First-principles data

We ran DFT-r2SCAN on a •C≡C3 dangling-bond defect centered on a top-layer Si site near the SiO2/4H-SiC{0001} interface (model 4) (0.9 Å into the 4H-SiC from interface 1, the Si face, (0001), of 4H-SiC against SiO2, total charge 0, reaction: C-H → bare C + H in a nearby bond) (remark: one path at one site in one model; the same calculation in HSE06 missed its lab check) and found that its barrier for the forward reaction is 4.57 eV.
When a Si dangling bond (backed by three O) near the interface of SiO2 on Si0.5Ge0.5(001) strained to Si (3.6 Å into the amorphous SiO2 from interface 2, total charge 0, reaction: Si• + H2 → Si-H + H) is calculated with HISS (remark: one path at one site in one model; the same calculation in HSE06 missed its lab check), the barrier for the forward reaction is 0.48 eV, the Ea,rev is 0.25 eV and the ΔE = E_final − E_initial is 0.23 eV.
When a Si dangling bond (backed by three Si, a centre of the Pb family) near the interface of SiO2 on biaxially strained Si0.75Ge0.25(110) (in-plane lattice constant of Si) (0.7 Å into the Si0.75Ge0.25 from interface 2, total charge 0, reaction: Si• + H2 → Si-H + H) is calculated with DFT-r2SCAN (remark: one path at one site in one model; the released atom ends up bonded, not free; the same calculation in HSE06 missed its lab check), the barrier for the forward reaction is 1.01 eV, the Ea,rev is 0.61 eV and the ΔE = E_final − E_initial is 0.40 eV.
When a regular Zn-O bond near the interface of amorphous HfO2 on amorphous In3GaZn2O8 (0.4 Å into the amorphous HfO2 from interface 2, total charge 0, reaction: Zn-O + H2 → Zn-H + H-O) is calculated with DFT-r2SCAN (remark: one path at one site in one model; the bonds that change differ from those named; not checked against measurements), the barrier for the forward reaction is 0.86 eV, the Ea,rev is 0.80 eV and the ΔE = E_final − E_initial is 0.06 eV.
When Si DB with Si_2O backbonding near the interface of HfO2/SiO2/Si(001) (0.6 Å into the Si from interface 1, the upper (001) face of Si against SiO2, total charge 0, reaction: Si-H → H in one of that atom's back bonds) is calculated with RPBE (remark: one path at one site in one model; the same calculation in HSE06 missed its lab check), the barrier for the forward reaction is 2.00 eV.
We ran HISS on regular Al-O bonding site near the all-amorphous interface of Al2O3 on InGaZnO4 (0.3 Å into the amorphous InGaZnO4 from interface 1, total charge 0, reaction: among the atoms of Al-O + H2, a step that breaks In-O, Zn-O, Zn-O and H-H and forms Zn-O, Zn-H, Zn-O and O-H) (remark: one path at one site in one model; a more direct path may be much lower; not checked against measurements) and found that its barrier for the forward reaction is 2.01 eV and its Ea,rev is 1.11 eV.
We ran DFT-HSE06 on a threefold-coordinated As with a dangling bond, bonded to one As, one Ga and one In, near the interface of Al2O3 on the As-terminated In0.5Ga0.5As(001) surface (1.4 Å into the In0.5Ga0.5As from interface 2, the lower As-terminated (001) face of In0.5Ga0.5As against Al2O3, total charge 0, reaction: As-H → bare As + H in a nearby bond) (remark: one path at one site in one model; the bonds that change differ from those named; the reactants have a lower arrangement; not checked against measurements) and found that its barrier for the forward reaction is 0.67 eV and its ΔE = E_final − E_initial is -0.82 eV.
We ran HISS on a Si dangling bond (backed by three Si, a model of the Pb1 centre) near the interface of (001) silicon with a SiO2 overlayer (0.6 Å into the Si from interface 2, total charge 0, reaction: Si-H + H2O → Si-OH + H2) (remark: one path at one site in one model; not checked against measurements) and found that its barrier for the forward reaction is 1.64 eV.
We ran HISS on V_O near the a-SiO2/a-InGaZnO4 interface, model 2 (1.3 Å into the amorphous InGaZnO4 from interface 2, total charge +1, reaction: H in the O vacancy → the vacancy + H on a nearby anion) (remark: one path at one site in one model; not checked against measurements) and found that its barrier for the forward reaction is 1.15 eV.
When a near-interface Si dangling-bond defect (two Ge neighbors, one Si neighbor) in HfO2/SiO2/strained Si0.75Ge0.25(001) (lattice-matched in plane to Si) (0.6 Å into the Si0.75Ge0.25 from interface 4, the lower (001) face of Si0.75Ge0.25 against SiO2, total charge 0, reaction: Si-H + NH3 → Si-NH2 + H2) is calculated with r²SCAN+rVV10 (remark: one path at one site in one model; the bonds that change differ from those named; an end point may not be fully relaxed; more than one step, with one saddle converged; not checked against measurements), the barrier for the forward reaction is 1.06 eV.
We ran RPBE on a regular Si-N bond near the interface of Si3N4 on the polar faces of GaN (1.1 Å into the amorphous Si3N4 from interface 2, the N face, (000-1), of GaN against Si3N4, total charge 0, reaction: Si-N + HF → Si-F + H-N) (remark: one path at one site in one model; the bonds that change differ from those named; may include a change elsewhere in the stack; not checked against measurements) and found that its barrier for the forward reaction is 3.13 eV, its Ea,rev is 2.86 eV and its ΔE = E_final − E_initial is 0.27 eV.
We ran DFT-r2SCAN on a regular Hf-O bond near the interface of monoclinic HfO2(001) on amorphous SiO2 (0.3 Å into the monoclinic HfO2 from interface 1, total charge 0, reaction: Hf-O + NH3 → Hf-NH2 + H-O) (remark: one path at one site in one model; not checked against measurements) and found that its barrier for the forward reaction is 2.22 eV, its Ea,rev is 0.75 eV and its ΔE = E_final − E_initial is 1.47 eV.
We ran HISS on a gallium dangling bond back-bonded to three nitrogen atoms near the interface of SiO2 with the (1-100) surface of GaN (0.7 Å into the GaN from interface 1, total charge 0, reaction: Ga• + H2 → Ga-H + H) (remark: one path at one site in one model; a doubtful saddle; no saddle lies above both ends; not checked against measurements) and found that its barrier for the forward reaction is 0.93 eV.
When regular Zn-O bonding site near the all-amorphous interface of HfO2 on InGaZn4O7 (0.2 Å into the amorphous HfO2 from interface 1, total charge 0, reaction: among the atoms of Zn-O + HF, a step that breaks Zn-O, Zn-O, Hf-O, Hf-F, Hf-O, Hf-O, Hf-F, Hf-O and O-H and forms Ga-O, Hf-O, Hf-O, Hf-O, Hf-F, Hf-F and O-H) is calculated with DFT-r2SCAN (remark: one path at one site in one model; a more direct path may be much lower; not checked against measurements), the barrier for the forward reaction is 1.60 eV and the Ea,rev is 1.23 eV.
We ran DFT-HSE06 on a regular Si-Si bond near the interface of Si4O5N2 on Si(001) (0.1 Å into the amorphous Si4O5N2 from interface 2, total charge 0, reaction: among the atoms of Si-Si + H2O, a step that breaks Si-Si and O-H and forms Si-H, Si-O and Si-H) (remark: one path at one site in one model; a more direct path may be much lower; not checked against measurements) and found that its barrier for the forward reaction is 2.17 eV and its Ea,rev is 0.65 eV.
We ran HISS on a regular Al-O bond near the interface of Al2O3 on GaN(0001) (1.6 Å into the amorphous Al2O3 from interface 1, the Ga face, (0001), of GaN against Al2O3, total charge 0, reaction: among the atoms of Al-O + HF, a step that breaks O-Al, Al-O and O-Al and forms Ga-O, O-Al, O-Al, O-Al, Al-O and Al-F) (remark: one path at one site in one model; a more direct path may be much lower; not checked against measurements) and found that its barrier for the forward reaction is 1.05 eV and its Ea,rev is 1.32 eV.
We ran DFT-r2SCAN on a dangling bond of Ge3≡Ge• type near the Ge(001)/GeO2 interface (model 2) (2.3 Å into the Ge from interface 1, total charge 0, reaction: Ge• + H2 → Ge-H + H) (remark: one path at one site in one model; the released atom ends up bonded, not free; not checked against measurements) and found that its barrier for the forward reaction is 1.11 eV.
We ran DFT-HSE06 on a Si dangling bond (backed by three Si, a centre of the Pb family) near the interface of (001) silicon with a Si2N2O overlayer (0.8 Å into the Si from interface 1, total charge 0, reaction: Si-H → H in one of that atom's back bonds) (remark: one path at one site in one model; this method missed its lab check) and found that its barrier for the forward reaction is 1.75 eV.